Calculated properties

According to PET-MAD-S 1.6 (machine-learned potential), cubic Nb3W (No. 225) has a shear modulus (Hill average) of 28.82 GPa, a Young's modulus (Hill average) of 80.89 GPa, an elastic constant C11 of 176.1 GPa, an elastic constant C12 of 121.3 GPa, an elastic constant C44 of 29.83 GPa and a Poisson's ratio (Hill average) of 0.403. At the MACE-MPA-0+D3(BJ) (machine-learned potential) level, tetragonal gallium niobate (No. 82) shows a shear modulus (Hill average) of 5.40 GPa, a Young's modulus (Hill average) of 13.95 GPa, an elastic constant C11 of 31.15 GPa, an elastic constant C12 of -7.66 GPa, an elastic constant C13 of 6.60 GPa and an elastic constant C33 of 29.66 GPa.